First-principles data

Within DFT-PBEsol, the H_{i}× defect in monoclinic InSeS [P21/c] (supercell size: 24 atoms, reference: pure elements) is found to have a formation energy of 0.51 eV.
The B_{i}× defect in tetragonal Ag5Al3 [P-4m2] (32-atom supercell, Ag-rich conditions) was studied in DFT-PBEsol, where its formation energy equals 2.60 eV.
Within rVV10, the V_{Hg}× defect in trigonal HgP2 [P-3m1] (27-atom supercell, P-rich conditions) is found to have a formation energy of 0.41 eV.
Within DFT (LDA), a neutral Ni-on-Cu antisite in Ru2NiCuAl2 [P4mm] (24-atom cell, from the pure elements) (remark: doubtful: it includes the strain energy of another functional's geometry) is found to have a formation energy of -0.09 eV.
Within hybrid DFT (HSE06), the H_{i}× defect in tetragonal SrMo2Si2C [P4/mmm] (supercell size: 24 atoms, reference: pure elements) (remark: doubtful: it includes the strain energy of another functional's geometry) is found to have a formation energy of 0.30 eV.
Within mBEEF, a neutral Rh vacancy in Mg5RhAg [P4/mmm] (28-atom cell, from the pure elements) (remark: doubtful: it includes the strain energy of another functional's geometry) is found to have a formation energy of 2.24 eV.
Within PET-OMat-S (machine-learned potential), the B_{i}× defect in monoclinic Ga3Al4BN8 [Cm] (supercell size: 48 atoms, reference: pure elements) is found to have a formation energy of 2.34 eV.
The V_{Y}× defect (12-fold site) in hexagonal Y6Ga2Al [P-62m] (supercell size: 27 atoms, reference: pure elements) was studied in hybrid DFT (HSE06) (remark: doubtful: it includes the strain energy of another functional's geometry), where its formation energy equals 1.56 eV.
The Zr_{Hf}× defect (next to 5 Hf, 4 Pd and 4 Zr) in tetragonal ordered Hf1.5Zr0.5Pd [P4mm] (supercell size: 24 atoms, reference: pure elements) was studied in LAK (remark: doubtful: it includes the strain energy of another functional's geometry), where its formation energy equals 0.10 eV.
A neutral Pt vacancy (site 1 of 3) in Sr2Pt4AlGe3 [P-4m2] (30-atom cell, from the pure elements) was studied in hybrid DFT (HSE06) (remark: doubtful: it includes the strain energy of another functional's geometry), where its formation energy equals 1.47 eV.
Within DFT (r2SCAN), the Ru_{Zn}× defect in cubic RuPdZnGa [F-43m] (supercell size: 32 atoms, reference: pure elements) is found to have a formation energy of 2.11 eV.
Within vdW-DF2, the Mo_{Cr}× defect in cubic MoCr2 [Fd-3m] (24-atom supercell, Mo-rich conditions) (remark: doubtful: it includes the strain energy of another functional's geometry) is found to have a formation energy of 1.51 eV.
The V_{La}× defect in hexagonal LaNi4Cu [P-6m2] (supercell size: 36 atoms, reference: pure elements) was studied in PET-OMat-S (machine-learned potential), where its formation energy equals 4.21 eV.
Within mBEEF, the V_{Si}× defect in trigonal TaTi5C4Si2 [P-3m1] (supercell size: 48 atoms, reference: pure elements) (remark: doubtful: it includes the strain energy of another functional's geometry) is found to have a formation energy of 2.12 eV.
Within DFT (r2SCAN), a neutral Rh vacancy in La2Rh3Au [R-3m] (24-atom cell, from the pure elements) is found to have a formation energy of 1.85 eV.
Within DFT (r2SCAN), the Cu_{i}× defect in zinc-blende TiC [F-43m] (54-atom supercell, Ti-rich conditions) is found to have a formation energy of -0.34 eV.
A neutral Ga-on-Al antisite (site 1 of 3) in ScGa2Al3N6 [P3m1] (36-atom cell, from the pure elements) was studied in DFT-PBEsol, where its formation energy equals 1.73 eV.
A neutral Lu vacancy in a sheet of LuScS2Br2 (36-atom cell, from the pure elements) was studied in SevenNet-l3i5+D3(BJ) (machine-learned potential), where its formation energy equals 8.16 eV.
A neutral K interstitial in K2Na3AuO4 [C2/m] (30-atom cell, from the pure elements) was studied in hybrid DFT (HSE06) (remark: doubtful: it includes the strain energy of another functional's geometry), where its formation energy equals 1.87 eV.
The Al_{Mg}× defect (next to 4 Al, 9 Mg and 1 Sr) in monoclinic SrMg7Al5 [Cm] (supercell size: 26 atoms, reference: pure elements) was studied in hybrid DFT (HSE06) (remark: doubtful: it includes the strain energy of another functional's geometry), where its formation energy equals 0.14 eV.
The V_{Se}× defect (site 1 of 4) in monoclinic Pt2SSe2Te [Pm] (supercell size: 24 atoms, reference: pure elements) was studied in PET-MAD-S 1.6 (machine-learned potential) (remark: doubtful: it includes the strain energy of another functional's geometry), where its formation energy equals 2.29 eV.
Within SevenNet-0+D3(BJ) (machine-learned potential), the V_{O}× defect in trigonal CaBi2O6 [P-31m] (supercell size: 27 atoms, reference: pure elements) is found to have a formation energy of 1.63 eV.
Within DFT (r2SCAN), a neutral In vacancy in Sr3Pd7In2 [C2/m] (36-atom cell, from the pure elements) is found to have a formation energy of 1.36 eV.
Within OFR2, the V_{Pt}× defect (site 2 of 4) in trigonal ordered PtSe1.5Te0.5 [P3m1] (supercell size: 36 atoms, reference: pure elements) (remark: doubtful: it includes the strain energy of another functional's geometry) is found to have a formation energy of 2.16 eV.
The V_{Ru}× defect (12-fold site) in cubic Hf4Ru7Ge6 [Im-3m] (supercell size: 34 atoms, reference: pure elements) was studied in PET-OMAD-S (machine-learned potential), where its formation energy equals 1.71 eV.
Within r2SCAN+rVV10, a neutral Cu-on-Ni antisite (next to 2 Cu and 10 Ni) in Ni8Cu [I4/mmm] (27-atom cell, Ni-rich) (remark: doubtful: it includes the strain energy of another functional's geometry) is found to have a formation energy of -0.15 eV.
Within hybrid DFT (HSE06), the V_{Te}× defect (site 1 of 7) in monoclinic WMo3STe7 [Cm] (supercell size: 24 atoms, reference: pure elements) (remark: doubtful: it includes the strain energy of another functional's geometry) is found to have a formation energy of 2.86 eV.
Within r2SCAN+rVV10, the V_{S}× defect (site 2 of 4) in monoclinic WMo3S4Te4 [Cm] (supercell size: 24 atoms, reference: pure elements) is found to have a formation energy of 3.71 eV.
Within PET-OMat-S (machine-learned potential), the V_{Ca}× defect in tetragonal Ca2AuCu3Ge4 [P-4m2] (supercell size: 30 atoms, reference: pure elements) is found to have a formation energy of 3.13 eV.
A neutral Br vacancy (site 3 of 3) in Sr4SbBr5 [C2/m] (30-atom cell, from the pure elements) was studied in DFT (r2SCAN), where its formation energy equals 4.43 eV.
Within MACE-MPA-0 (machine-learned potential), the Ti_{Al}× defect (site 1 of 3) in monoclinic Ti4TaAl5 [P2/m] (supercell size: 30 atoms, reference: pure elements) is found to have a formation energy of 0.84 eV.
A neutral Mo vacancy (site 1 of 3) in NbMo11Al4 [I-42m] (32-atom cell, from the pure elements) was studied in MACE-MPA-0 (machine-learned potential), where its formation energy equals 2.72 eV.